* an α-In2Se3-type monolayer of In2S3 in its polar form, the polar form is taken with its fourfold metal below and sixfold above, doped by two symmetric gates, carriers at 300 K, atoms held fixed: r²SCAN+rVV10 (remark: not checked against measurements; rough if the carriers fill a light pocket) E_F − E_V at p = 10×10¹³ cm⁻² -22 meV, E_F − E_V at p = 3×10¹³ cm⁻² 20 meV, E_F − E_V at p = 1×10¹³ cm⁻² 52 meV, Fermi energy measured from the conduction band edge at a sheet electron density of 1×10¹³ cm⁻² 82 meV, Fermi energy measured from the conduction band edge at a sheet electron density of 3×10¹³ cm⁻² 253 meV